Crystal; Symmetry; Method; Remark; Formation energy referenced to the R-3m phases of AgCoS2 and AgCoSe2 [meV per atom]
Co3Ag3Se5S; Cm, #8; DFT-LDA; doubtful: it includes the strain energy of another functional's geometry; 5.350
CoAgSeS; Cm, #8; LDA+U; doubtful: it includes the strain energy of another functional's geometry; 3.820